First-principles data

compound	space group	case	functional	E_surf [J/m2]
Ca5As4P4	C2/m	(110) facet, P-terminated, with As beneath	r2SCAN	0.91
CaBiRuO6	P-31c	(0001) facet, terminated by a half layer of Ca, with 3 O beneath	r2SCAN	0.79
TaSi	Immm	(110) facet, Si-terminated, with 2 Ta beneath	r2SCAN	2.03
PbFCl-type NdSF	-	(001) facet, S-terminated, with Nd beneath	r2SCAN	0.60
ScRh2Ge	I4/mmm	(001) facet, terminated by a half layer of Rh, with ScGe beneath	r2SCAN	1.88
rocksalt YSe	Fm-3m	(110) facet, YSe-terminated, with YSe beneath	r2SCAN	0.94
NiIrO4	Cmmm	(110) facet, terminated by a half layer of Ni, with O beneath	r2SCAN	1.53
CdZnS2	Cm	(010) facet, CdZnS2-terminated, with CdZnS2 beneath	r2SCAN	0.47
Mg5CrRh6	Immm	(001) facet, Mg2Rh2-terminated, with MgCrRh2 beneath	r2SCAN	1.60
SrMgSi2	Pnma	(100) surface, ending in Si over Sr	r2SCAN	0.97
rocksalt SrSe	Fm-3m	(210) facet, SrSe-terminated, with SrSe beneath	r2SCAN+rVV10	0.77
Cu2Fe2Ge4O13	P21/m	(001) facet, terminated by 2 O, with Ge beneath	r2SCAN+U	1.10
Hf2ZrN4	Cmcm	(001) facet, terminated by a half layer of ZrN, with N beneath	r2SCAN	1.63
EuPdCd	Pnma	(001) facet, Eu-terminated, with Pd beneath	r2SCAN	0.96
BaBiO2Cl	Cmcm	(101) surface, ending in O over BaBiCl	r2SCAN	0.72
PuCl3	P63/m	(10-10) surface, ending in Cl over Cl and Pu	r2SCAN	0.17